Simulation summary

Within HSE06, V_O + N near the interface of a-HfO$_{2}$ on a-InGaZn$_{4}$O$_{7}$ (0.9 Å from interface 2 on the amorphous InGaZn$_{4}$O$_{7}$ side) (remark: one site in one model; the glass itself may hold the carrier; includes a wider rearrangement of the stack; this method missed its lab check) is found to have a transition level above valence band of amorphous InGaZn4O7 (+4/-1) of 2.16 eV.
defect complex V_O + 2 H near the heterointerface of an amorphous Al$_{2}$O$_{3}$ film on amorphous InGaZn$_{4}$O$_{7}$ (0.7 Å from interface 1 on the amorphous Al$_{2}$O$_{3}$ side) was studied in TASK (remark: one site in one model; one charge is only metastable; the passivant doesn't stay bonded at the defect; includes a wider rearrangement of the stack; the same calculation in HSE06 missed its lab check), where its transition level above valence band of amorphous InGaZn4O7 (+4/+3) equals 3.28 eV and its transition level above valence band of amorphous InGaZn4O7 (+3/+2) equals -0.02 eV.